DFT results

| compound | space group | observed | functional | remark | result |
|---|---|---|---|---|---|
| CsScInCl6 | P312 | - | r2SCAN+rVV10 shifted to the HSE06 gap | - | refractive index at long wavelengths 1.89; electronic permittivity 3.56; refractive index at 589 nm 2.40; birefringence at long wavelengths 0.242; birefringence at 589 nm 0.958; onset of direct absorption at 1 per μm 1.09 eV |
| FeSeBr7 | Pc | - | r2SCAN+U+rVV10 | - | net magnetic moment 0.0 μB/atom |
| UKCs2Cl6 | Fm-3m | - | r2SCAN+U | - | volume 37 Å³/atom |
| Ir5CrMg2B2 | P4/mbm | - | DFT-r2SCAN | - | formation energy -0.5 eV/atom |
| Ir2CoSr2 | Immm | - | DFT-r2SCAN | - | largest spin moment within a sphere 1.95 μB |
| Re2CdBa3O9 | P-3m1 | - | DFT-r2SCAN | - | field gradient Vzz (Cd) -2.18 ×10²¹ V/m²; field gradient's asymmetry (Cd) 0.61; field gradient Vzz (Re) 5.93 ×10²¹ V/m²; field gradient's asymmetry (Re) 0.02; quadrupole coupling size (Re) 278 MHz; highest NQR line (Re) 83.5 MHz |
| CsCl-type calcium telluride | - | CaTe (B1, Fm-3m): density 4.33 g/cm³; CaTe (Fm-3m): cohesive energy 662 kJ/mol (heats of formation); CaTe (NaCl type, Fm-3m): formation enthalpy -65 kcal/mol (298 K) | r2SCAN+rVV10 | - | energy above hull 348 meV/atom; cohesive energy 3.94 eV/atom; density 4.70 g/cm³; formation energy with spin-orbit coupling -1.571 eV/atom |
| Sn2Al3AgY3 | P-62m | - | DFT-r2SCAN | - | quadrupole coupling size (Al) 3.47 MHz; highest NQR line (Al) 0.951 MHz; field gradient Vzz (Sn) -14.6 ×10²¹ V/m²; field gradient's asymmetry (Sn) 0.00 |
| Al4Pd6Ca | P-6m2 | - | DFT-r2SCAN | - | mean Bader charge (Ca) 1.43 e; mean Bader charge (Pd) -1.37 e; mean Bader charge (Al) 1.70 e |
| InNi2Ti2 | P4/mbm | - | DFT-r2SCAN | - | interband ε2 (3 eV) 14; interband ε2 (5 eV) 8.6 |
| La2ScAl | P21/m | - | DFT-r2SCAN | - | volume 28 Å³/atom |
| Sn3InPd4Ba2 | P-4m2 | - | DFT-r2SCAN | - | unscreened plasma energy of free electrons 4.16 eV; least unscreened plasma energy over polarisations 3.43 eV; lowest plasmon 10.99 eV; plasmonic quality −ε1/ε2 at 633 nm 1.0; sunlight absorbed by an opaque piece 36 %; daylight through a 10 nm film 45 % |
| CH5MnO4P | Pnma | - | r2SCAN+rVV10 | elastically unstable | density 2.35 g/cm³ |
| MnScGe2 | Pbam | - | DFT-r2SCAN | - | nearest neighbours (Ge–Ge) 2.46 Å; nearest neighbours (Mn–Ge) 2.48 Å; nearest neighbours (Sc–Ge) 2.75 Å |
| CrFeCsCl6 | C2 | - | r2SCAN+U+rVV10 | - | distance to the next valence band of its spin 0.66 eV |
| C6H10Cl2N2 | C2/c | - | r2SCAN+rVV10 shifted to the HSE06 gap | - | onset of direct absorption at 1 per μm 5.37 eV; computed onset above band gap 0.05 eV; onset of direct absorption at 10 per μm 5.45 eV; direct absorption at 589 nm 0.00 per μm; efficiency of an ideal solar cell 0.5 μm thick by direct absorption 0.0 % |
| Sc5CuSe8 | F-43m | - | DFT-HSE06 | - | computed band gap 1.9 eV |
| HfYP2 | R-3m | - | DFT-r2SCAN | - | field gradient Vzz (Y) 0.64 ×10²¹ V/m²; field gradient's asymmetry (Y) 0.00; field gradient Vzz (Hf) -3.43 ×10²¹ V/m²; field gradient's asymmetry (Hf) 0.00; quadrupole coupling size (Hf) 279 MHz; highest NQR line (Hf) 59.9 MHz |
| Sr2Sn(Se4)(OH)6·6H2O | P-1 | - | r2SCAN+rVV10 | - | mean Bader charge (Sr) 1.70 e; mean Bader charge (Sn) 2.60 e; mean Bader charge (O) -1.27 e; mean Bader charge (H) 0.59 e; mean Bader charge (Se) -0.33 e |
| Ca3Be2TiSi2As6O20 | P-3c1 | - | DFT-r2SCAN | - | computed least direct gap 2.94 eV |
| Fe2Rb3S4 | Pnma | - | DFT-r2SCAN | - | mean spins with what they induce (Fe) 4.19 μB |
| Ag11Ba3 | Immm | - | DFT-r2SCAN | - | mean Bader basin volume (Ba) 26.6 Å³; mean Bader basin volume (Ag) 23.7 Å³ |
| GaTi4Si | P4/mcc | - | DFT-r2SCAN | - | mean Bader charge (Ti) 0.81 e; mean Bader charge (Ga) -1.49 e; mean Bader charge (Si) -1.74 e |
| Ga4Sr | I4/mmm | - | DFT-r2SCAN | - | reflectance (450 nm) 60 %; reflectance (550 nm) 58 %; reflectance (633 nm) 57 %; reflectance (650 nm) 58 % |